Calculated properties

With r2SCAN meta-GGA, we obtain for an In atom (bonded to 6 O; 3.06 Å from the defect) at interstitial H (charge +1; as a hydroxyl; nearest metals Zn at 2.4 Å, Ga at 2.5 Å, In at 2.6 Å, In at 2.7 Å and In at 2.7 Å) in amorphous 2:1:1 indium-gallium-zinc oxide (remark: such values missed their lab check, which had only other elements; a learned potential made the glass; the sign means little, as η is near 1) a ¹¹⁵In quadrupole coupling C_Q (eQV_zz/h) of 178 MHz and a quadrupole asymmetry parameter η of 0.91.

With B3LYP-D4/C-PCM, we obtain for the third transition state in the aqueous cleavage of the Si-N bond of Si(NH2)3-NHBH2 (a cluster model of SiBN) by acid hydrolysis with H3O⁺ (3 further explicit waters, etchant at 1 mol/L, associative path; at this point: Si-O forms and 2 H transfers) a Si–N_LG distance (LG: leaving group) of 1.811 Å, an imaginary frequency (absolute value) of 1031 1/cm, an internuclear distance of the nascent Si–O bond of 1.959 Å and a forming bond–leaving group bond angle of 172 °.

Calculations on the aqueous cleavage of the Si-O bond of Si(CH2SiH3)(OH)2-OSiH3 (a cluster model of a low-k film or a silane's monolayer) by H3PO4 (3 further explicit waters, etchant at 1 mol/L, associative path) with r2SCAN-D4/SMD//B3LYP-D4 (remark: this method missed its lab check; the change with temperature is unreliable) yield a log10 k (Eyring, per bond, k in s⁻¹, 80 °C, 1 M etchant) of 0.1 and a log10 k (Eyring, per bond, k in s⁻¹, 160 °C, 1 M etchant) of 0.2.

Calculations on S on O's site in bixbyite In2O3 in Ia-3 (net spin 0 μB at charge +6 and 1 μB at charge +5) with HSE06 hybrid DFT (remark: it has rearranged away from the named sites; the same atoms are lower as another defect; a lower electronic state was found; one charge is never the lowest (negative U); an unsure charge correction; one vibration describes it poorly; from an extrapolated curve; such values missed their lab check) yield a Huang–Rhys factor in charge state +5, starting from the geometry of charge state +6 of 75.

With HSE06 hybrid DFT, we obtain for N on O's site in amorphous In-Zn oxide (In:Zn = 5:1) (at an O site originally bonded to In at 2.06 Å, In at 2.13 Å, In at 2.24 Å) (remark: a learned potential made the glass; not checked against measurements, and a related check on crystals missed; a single hole may be bound too weakly; one site in one model; includes a lasting rearrangement of the glass) an effective correlation energy U_eff of -0.09 eV.

With ωB97M-V/SMD//B3LYP-D4, we obtain for the H2SO4-aided reaction of SiF3-NHSiH3 (SiN cluster model) with liquid water to break the Si-N bond (3 more waters included explicitly, 1 mol dm⁻³ etchant with its components already associated, proceeds associatively) (remark: this method missed its lab check; in ωB97M-V/SMD it lies below a neighboring minimum, so is no barrier from that side) a ΔG(isolated reactants → TS4 with 2 H transfers) at 25 °C of -15.3 kJ mol⁻¹.

With harmonic transition-state theory on optB88-vdW//rev-vdW-DF2, we obtain for the surface reaction Si(CH3)(OC(CF3)(CHC(CF3)(O)))(ads) → SiOC(CF3)(CHC(CF3)(O))(ads) + CH3(ads) on Ir(111) (remark: the same calculation in rev-vdW-DF2 missed its lab check on barriers) a log10(k_1/s⁻¹), forward step, T = 200 °C of -0.5, a log10(k_1/s⁻¹), forward step, T = 300 °C of 1.9, a log10(k_1/s⁻¹), forward step, T = 400 °C of 3.6 and a base-10 logarithm of the per-site reverse rate constant in s⁻¹ at 300 °C and unit coverages of 7.7.

With r2SCAN+rVV10, we obtain for a free-standing (111) film of 5 cation layers cut from polar orthorhombic (Pca21) HfO2 (polar axis c, in-plane lattice relaxed, with areas as cut, bare) (remark: not checked against measurements) a ⟨M–O⟩ bond length of 2-coordinated O at the negative polar (P⁻) termination of 1.98 Å, an avg. O Bader charge (bound to 2 cations, negative polar face) of -1.25 e, a ⟨M–O⟩ bond length of 3-coordinated O at the negative polar (P⁻) termination of 2.12 Å, an avg. O Bader charge (bound to 3 cations, negative polar face) of -1.33 e, a ⟨M–O⟩ bond length of 4-coordinated O at the negative polar (P⁻) termination of 2.18 Å and an avg. O Bader charge (bound to 4 cations, negative polar face) of -1.33 e.

With rev-vdW-DF2, we obtain for the reaction Rh(acac)* + H* → Rh* + Hacac* on Rh(111) (Hacac: acetylacetone (enol), acac: acetylacetonate) (remark: the saddle is only one stage's, and another may be higher; DFT didn't follow the whole path) a Rh-O separation at the saddle point for the dissociating bond of 2.03 Å, a forming O-H bond distance at the TS of 1.41 Å, an imaginary frequency of the transition state (magnitude, rigid slab) of 1057 1/cm, a net Bader charge on the adsorbate in the activated complex of 0.00 e and an E_ZPE(TS) − E_ZPE(IS) of -0.09 eV.

With r2SCAN with half a core hole, we obtain for an O atom (neighbours Ga at 1.87 Å (which has 4 O), Zn at 1.92 Å (3 O), Zn at 2.08 Å (4 O), Zn at 2.19 Å (5 O)) in InGaZnO4 in the amorphous state (pristine, quenched model 8, 1 eV broadening, energies calibrated against the measured ZnO peak) (remark: not checked against measurements; a learned potential made the glass) an O K-edge absorption cross section at the 1st of 4 peaks of 1.08 Mb, an absolute height of the 2nd of 4 peaks in the oxygen K-edge absorption spectrum of 1.20 Mb, a σ_peak (O K-edge XAS, peak 3 of 4) of 0.75 Mb and a maximum cross-section of the 4th of 4 peaks in the O K-edge absorption spectrum of 0.53 Mb.

With transition-state theory on HSE06-D3(BJ)//r2SCAN+rVV10, we obtain for tetrakis(dimethylamido)molybdenum adsorbed on methylated amorphous SiO2 with 2.8 × 10¹⁴ Si-CH3/cm² and 1.4 × 10¹⁴ OH/cm² (SiOCH model) (slab cell with a surface area of 1.45 nm²) (remark: not checked against measurements; one patch of a glass that a learned potential made; the slab may have a lower form) a molecular desorption activation energy from the local Arrhenius slope at 250 °C of 0.94 eV, a log10 of the molecular desorption rate constant in s⁻¹ at 150 °C of 7.3, a log10 of the molecular desorption rate constant in s⁻¹ at 250 °C of 9.5, a log10 of the molecular desorption rate constant in s⁻¹ at 350 °C of 10.9 and a log10 of the molecular desorption rate constant in s⁻¹ at 450 °C of 11.9.

With r2SCAN with half a core hole, we obtain for an O atom (neighbours In at 2.11 Å (which has 6 O), In at 2.12 Å (5 O), In at 2.25 Å (5 O), In at 2.26 Å (6 O)) in amorphous In-Ga-O with In:Ga = 3:1 (pristine, quenched model 1, 1 eV broadening, energies calibrated against the measured ZnO peak) (remark: not checked against measurements; a learned potential made the glass) an O K-edge absorption cross section at the 1st of 4 peaks of 1.33 Mb, an absolute height of the 2nd of 4 peaks in the oxygen K-edge absorption spectrum of 0.71 Mb, a σ_peak (O K-edge XAS, peak 3 of 4) of 0.80 Mb and a maximum cross-section of the 4th of 4 peaks in the O K-edge absorption spectrum of 0.42 Mb.